Hf1 La1 Nb1 O5 in Pca2$_{1}$, No. 29 / r2SCAN+rVV10 / formation energy: -3.49 eV atom⁻¹
H1 Ni1 O2 in Cm, No. 8 / r2SCAN+rVV10 / formation energy: -1.09 eV atom⁻¹ [measured: H1 Ni1 O2 (phase not stated): formation enthalpy = -391.2 kJ/mol, or -1.014 eV/atom (298 K)]